Computed values

crystal & space group & system & method & remark & result \\
\hline
Co$_{2}$Mn & No. 227 & - & PET-OMat-S (machine-learned potential) & - & aggregate compressional wave velocity V$_{P}$ 5.380 km s⁻¹; speed of sound (shear waves, polycrystal) 2.570 km s⁻¹; elastic Debye temperature θ$_{D}$ 372.8 K \\
C$_{6}$H$_{14}$N$_{8}$NiO$_{2}$ & No. 14 & at 2 GPa & r2SCANh & - & calculated bandgap energy 2.4 eV \\
La4PtZn2Pd & Pmm2 & - & OFR2 & doubtful: it includes the strain energy of another functional's geometry & formation energy per atom -0.6 eV per atom \\
AuPt & No. 166 & - & WC & - & near-Fermi-level density of states (DOS, window half-width ≈ 0.2 eV) 0.611 states/eV per atom; average band velocity magnitude at E$_{F}$ 6.288 10⁵ m/s \\
Ni$_{3}$IrTi$_{4}$ & No. 166 & -1.6% biaxial strain in the (0001) plane & r²SCAN & - & near-Fermi-level density of states (DOS, window half-width ≈ 0.2 eV) 1.099 states/eV per atom; E$_{strain}$ 5.245 meV atom⁻¹; mean in-plane normal stress in the tension-positive convention -3.970 GPa \\
Tl$_{3}$SeO$_{4}$F & No. 140 & - & AM05 & - & calculated minimum direct band gap 3.132 eV \\
Al$_{3}$Ga$_{3}$N$_{5}$P & No. 25 & - & SevenNet-0 (machine-learned potential) & - & volume 13 Å³/atom \\
TiSiO4 & I41/a & +3% uniaxial strain along [110] & r²SCAN & doubtful & electron effective mass 3.81 m_e \\